We ran B3LYP-D4/C-PCM on the intermediate in the aqueous cleavage of the Ga-O bond of [Ga(OH)3-OSi(OH)3]⁻ (a cluster model of a silicate of Ga) by HCl (3 further explicit waters, etchant at 1 mol/L, its parts already together, a path on which the metal first binds the new group; at this point: with the bond whole and a new group other than water on the metal) and found that its Ga-O distance (bond to the leaving group) is 1.837 Å, its Ga-Cl distance (new bond) is 2.233 Å and its angle between the new bond and the bond to the leaving group is 108 degrees.